Computed values

* NiGa2Cl8 [C2/c, monoclinic]: r2SCAN+U+rVV10 ⟨q_Bader⟩(Ni) 1.18 e, ⟨q_Bader⟩(Ga) 1.65 e, ⟨q_Bader⟩(Cl) -0.56 e
* CoIr [P-6m2]: r2SCAN meta-GGA ⟨q_Bader⟩(Co) 0.42 e, ⟨q_Bader⟩(Ir) -0.42 e
* CsAgF2 [Cmcm, orthorhombic]: r2SCAN meta-GGA ⟨q_Bader⟩(Cs) 0.89 e, ⟨q_Bader⟩(Ag) 0.72 e, ⟨q_Bader⟩(F) -0.80 e
* K2SnCl6 [P21/c]: r2SCAN+rVV10 ⟨q_Bader⟩(K) 0.88 e, ⟨q_Bader⟩(Sn) 2.13 e, ⟨q_Bader⟩(Cl) -0.65 e